Simulation summary

m-HfO$_{2}$($\bar{1}$11) with surface hydroxyls present as bridging OH (2.3 nm⁻²) and terminal OH (2.3 nm⁻²), MoCl5 adsorbed on a full inhibitor layer of (dimethylamino)trimethylsilane (bound by SiMe3(NMe2) + H* → SiC3H9* + C2H7N; 3.1 per nm²), less one molecule per cell,, 1.31 nm² slab cell, gas phase at 10 Pa | transition-state theory on HSE06-D3(BJ)//r²SCAN+rVV10 (remark: not checked against measurements; the reference layer relaxed to a lower form; with estimated vibrations) | lg θ$_{eq}$ for molecular adsorption at 400 °C, with no reactions considered: -3.2
bare cubic TaN(100), distorted, H2 adsorbed on a full inhibitor layer of acetic acid (bound by AcOH → C2H3O2* + ½ H2; 5.2 per nm²), 1.54 nm² cell, gas at 10 Pa | transition-state theory on optB88-vdW//r²SCAN+rVV10 (remark: r2SCAN+rVV10 missed its lab check on layers' densities and losses; the ideal slab's distortion is peculiar to this cell) | lg θ$_{eq}$ for molecular adsorption at 250 °C, with no reactions considered: -8.7
pristine (100) surface of TiN, MoCl5 adsorbed on a full inhibitor layer of diethyl sulfide (bound by Et2S → C2H5S* + C2H5*; 2.2 per nm²), less one molecule per cell,, 1.78 nm² slab cell, gas phase at 10 Pa | transition-state theory on rev-vdW-DF2//r²SCAN+rVV10 (remark: not checked against measurements; its electronic state is in doubt; with estimated vibrations) | lg θ$_{eq}$ for molecular adsorption at 400 °C, with no reactions considered: 0.0
clean tungsten (110) surface, (cyclopentadienyl)tris(dimethylamido)zirconium adsorbed on a full inhibitor layer of (dimethylamino)trimethylsilane (bound by SiMe3(NMe2) → SiC5H14N* + ½ H2; 2.0 per nm²), less one molecule per cell,, 1.48 nm² slab cell, gas phase at 10 Pa | transition-state theory on rev-vdW-DF2//r²SCAN+rVV10 (remark: not checked against measurements; with estimated vibrations) | lg θ$_{eq}$ for molecular adsorption at 250 °C, with no reactions considered: -2.1